DFT results

monoclinic HfO2 (P21/c), Pd on Hf's site, charge -1, spin 1/2, about C1 symmetry, nucleus: O with 1 Pd at 1.97 Å and 2 Hf at 2.02 to 2.11 Å, 1.97 Å from the atom with the most spin by hybrid DFT (HSE06) -> principal ¹⁷O hyperfine value (smallest in size) -11.5 MHz, principal ¹⁷O hyperfine value (middle in size) -11.9 MHz, principal ¹⁷O hyperfine value (largest in size) -24.3 MHz, core-polarization part of the isotropic ¹⁷O hyperfine coupling 2.71 MHz
sapphire (Al₂O₃), silicon substitutional on aluminum next to a carbon substitutional on aluminum, charge -1, spin 1/2, about C1 symmetry, nucleus: O with 1 C at 1.43 Å and 3 Al at 1.92 to 2.07 Å, 1.43 Å from the atom with the most spin by hybrid DFT (HSE06) -> principal ¹⁷O hyperfine value (smallest in size) -5.15 MHz, principal ¹⁷O hyperfine value (middle in size) -7.84 MHz, principal ¹⁷O hyperfine value (largest in size) -39.9 MHz, core-polarization part of the isotropic ¹⁷O hyperfine coupling 6.38 MHz